{"compound": "Mo₅B₂Si T2 phase", "system": "under 20 GPa", "method": "AM05", "mean density of states in a window of roughly ±0.4 eV centred on EF [states/eV per atom]": 0.567}